{"formula": "hexagonal MoTi2Te6", "sg": "#187", "case": "at the lattice parameters of W2MoTe6", "xc": "r2SCAN+rVV10", "average nearest-neighbour interatomic distance [Å]": 2.739, "avg. NN distance at the Ti site (6 neighbors) [Å]": 2.746}
{"formula": "orthorhombic AlZn5Ag2", "sg": "#55", "case": "+3% (010) biaxial strain, out-of-plane dimension fixed", "xc": "r²SCAN", "average nearest-neighbour interatomic distance [Å]": 2.718, "shortest Zn–neighbor distance in the first coordination shell [Å]": 2.715, "maximum first-shell bond length around zinc [Å]": 2.925}
{"formula": "tetragonal PbCsBr3", "case": "-3% strain along the [001] axis, no transverse cell relaxation", "xc": "HSE06", "average nearest-neighbour interatomic distance [Å]": 3.110, "shortest Cs–neighbor distance in the first coordination shell [Å]": 3.701, "maximum first-shell bond length around cesium [Å]": 4.136}
{"formula": "trigonal Al2Cd2Se3Te2", "sg": "#164", "case": "at the lattice parameters of Mg2Al2Se3Te2", "xc": "HSE06+D3", "average nearest-neighbour interatomic distance [Å]": 2.524, "avg. NN distance at the Cd site (6 neighbors) [Å]": 2.788}
{"formula": "VNi7", "sg": "P-6m2", "case": "on the lattice of HfNi7", "xc": "PBEsol", "average nearest-neighbour interatomic distance [Å]": 2.517, "avg. NN distance at the V site (12 neighbors) [Å]": 2.532}
{"formula": "orthorhombic ordered Mg0.25Cd0.75NbBi", "sg": "#38", "case": "at the lattice parameters of MgCd3Hf4Bi4", "xc": "r²SCAN", "average nearest-neighbour interatomic distance [Å]": 2.974, "avg. NN distance at the Nb site (12 neighbors) [Å]": 3.104}
{"formula": "rhombohedral ordered In0.6Al0.4As0.8Sb0.2", "sg": "#160", "case": "at the lattice parameters of In3Al2P4Sb", "xc": "r²SCAN", "average nearest-neighbour interatomic distance [Å]": 2.511, "avg. NN distance at the As site (4 neighbors) [Å]": 2.537}
{"formula": "orthorhombic Zn3Cu2Ni3", "sg": "#71", "case": "+3% (001) biaxial strain, out-of-plane dimension fixed", "xc": "r²SCAN", "average nearest-neighbour interatomic distance [Å]": 2.494, "shortest Ni–neighbor distance in the first coordination shell [Å]": 2.470, "maximum first-shell bond length around nickel [Å]": 2.988}